monoclinic TiVO4 [Cm, #8], +2.4% (010) biaxial strain, out-of-plane dimension fixed; PBE; magnetization M: 0.17 μ_B/atom
orthorhombic Fe3Co4Pd5 [Pmmm, #47], constrained to the Fe3Co4Ni5 lattice; LDA; magnetization M: 1.34 μ_B/atom